According to PBEsol, the band of the Si-O stretch of OH bonded to Si (mixed with the motion of the slab's own bonds; bend of OH bonded to Si; 5 modes per cell) at the reacting site before the step Hf-O-H* + TiCl4 → Hf-O-TiCl3* + HCl (earlier: HfCl4 binds at O-H and loses Cl as HCl, then H2O replaces the grafted group's Cl with OH, releasing HCl (three times)) on hydroxylated α-cristobalite SiO2(101) (single silanols, 4.9 OH/nm²) (slab model with a cell area of 1.6 nm²) (remark: such values missed their lab check in r2SCAN+rVV10) has a harmonic freq. (intensity-weighted avg.) of 932 cm^-1.

According to r²SCAN on HSE06 geometries, the Li_Ga–Ti_Ga pair in β-Ga2O3 [C2/m] (charge +1, spin 1, on the Ga site with 4 O at a mean 1.84 Å and the Ga site with 6 O at a mean 2.00 Å, about C1 symmetry, nucleus: O with 2 Ga at 1.89 to 2.01 Å and 1 Li at 1.93 Å, with the most spin) has a ¹⁷O CQ of -10.7 MHz and a Voronoi spin population of the atom of 0.746 electrons.

According to rev-vdW-DF2, SiCl4 adsorbed on Ni-terminated δ-Ni2Si(100) (axes b < a < c) precovered with 2.9 CH2CHCH2 per nm² (1.05 nm² cell) (remark: this method missed its lab check on clean surfaces) has an adsorption energy E_ads (negative = bound) of -0.48 eV.

At the HSE06 on r²SCAN geometries level, an O atom (bonded to 3 Ga at 1.88 to 1.97 Å) in amorphous ternary oxide containing indium and gallium in a mole ratio of 1 to 1 (quenched structure 8, no defects) (remark: such values missed their lab check; a learned potential made the glass) shows a ¹⁷O quadrupole coupling C_Q (eQV_zz/h) of 5.45 MHz.

At the HSE06 level, an In vacancy in the interface region of HfO2 on In-terminated InAs(001) (6.7 Å into the InAs from interface 2, the lower cation-terminated (001) face of InAs against HfO2, at a site bonded to 4 As) (remark: one site in one model; a broken-symmetry spin state) shows a spin-only total magnetic moment of the supercell, charge state -1 of 0.00 μ_B, a closest As–As distance across the vacancy at charge -1 of 3.65 angstrom and a largest Hirshfeld-projected spin on any one atom, an As atom, charge state -1 of 0.57 μ_B.

According to DD-PBE0 on HSE06 geometries, the Sr_Hf–V_O pair in monoclinic HfO2 [P21/c] (charge +1, spin 1/2, on the O site with 3 Hf at a mean 2.08 Å, about C1 symmetry, nucleus: O with 3 Hf at 2.04 to 2.20 Å, 2.97 Å from the atom with the most spin) (remark: this charge is never the stable one) has an isotropic hyperfine interaction with the oxygen-17 nucleus of -2.73 MHz, a uniaxial hyperfine constant b of the oxygen-17 nucleus (A∥ = a + 2b) of -3.44 MHz, a ¹⁷O CQ of 1.30 MHz and a Voronoi spin population of the atom of 0.019 electrons.

According to r2SCAN, a Ga atom (neighbours O at 1.86, 1.94, 1.98 and 2.03 Å; H at 1.86 Å; nearest metal Zn at 2.88 Å; 1.86 Å from the defect) with the most spin in its sphere at an O vacancy holding two H (charge +1; as H2; the missing O was bonded to 2 Ga and 2 Zn; nearest metals Ga at 2.2 Å, Ga at 2.3 Å, Zn at 2.3 Å, Zn at 2.4 Å and Zn at 3.4 Å) in amorphous ternary oxide containing gallium and zinc in a mole ratio of 2 to 1 (remark: not checked against measurements; a learned potential made the glass; this method's Ga and In couplings were 30 to 70% too small in two measured radicals; the isotropic part lacks core polarization; this form is never the stable one in HSE06) has an A_iso(⁶⁹Ga) of 1280 MHz, a principal hyperfine parameter Aii(⁶⁹Ga), smallest by absolute value of 1235 MHz, an intermediate-magnitude principal value of the ⁶⁹Ga hyperfine tensor of 1239 MHz and a ⁶⁹Ga hyperfine tensor eigenvalue of greatest magnitude of 1367 MHz.

According to r2SCAN, the N_i–N_i pair in hexagonal GaN (charge 0, C1 symmetry, local vibrational mode: the 3rd highest of 7 found about its light atoms) has a mode kinetic energy fraction on N at 1.36 Å from the defect's N of 0.40, a proportion of the vibrational mode's kinetic energy carried by one atom of the defect's nitrogen pair of 0.38, a proportion of the vibrational mode's kinetic energy carried by the other atom of the defect's N pair of 0.20 and a tilt of the oscillation direction away from the c-axis for one of the two N atoms of the defect complex of 86 deg.

At the r²SCAN+rVV10//rev-vdW-DF2 level, adsorbed CH2CH2OH on Me-amd-precovered (3.1 nm⁻²) Ru(0001) (1.59 nm² cell, Me-amd: N,N'-dimethylacetamidinate) (remark: the same calculation in rev-vdW-DF2 missed its lab check on clean surfaces; the clean surface's cell may differ in width) shows an E_ads − E_ads(clean surface), positive if weaker of 1.08 eV.

According to HSE06 ΔSCF on r²SCAN+rVV10 geometries, an O atom (in C2H3O2; bonded to C, and to Zn of the surface) of reacted acetic acid (split into C2H3O2 (on Zn) and H (on O)) on hydroxylated hexagonal (wurtzite) ZnO(10-10) with terminal OH at 3.0, bridging OH at 3.0 and H2O at 3.0 per nm² (coverage 0.75 × 10¹⁴ cm⁻²) (remark: other products may be lower) has an O 1s core ionization energy (relative to the vacuum level of the surface with no adsorbate, calibrated using one experimental peak) of 536.31 eV and an O 1s binding energy shift relative to the substrate peak of 1.36 eV.

According to DD-r²SCAN, the N_C–O_C pair in 4H-SiC [P63mc] (hexagonal and quasi-cubic C sites, net spin 1 μB at charge 0 and 0 μB at charge -1, metastable configuration at charge 0) (remark: one charge is never the lowest (negative U); it has rearranged away from the named sites) has an acceptor ionization energy (0/-) of 2.85 eV and a (0/-) defect level below the bottom of the conduction band of 0.65 eV.

At the rev-vdW-DF2//r²SCAN+rVV10 level, the reaction SiH3(NSi2H6) → SiH3* + NSi2H6* (dissociative adsorption) on bare TiN(100) (1.16 nm² cell) (remark: not checked against measurements; its electronic state is in doubt) shows an E(product, best site found) − E(separated reactants) of -1.52 eV.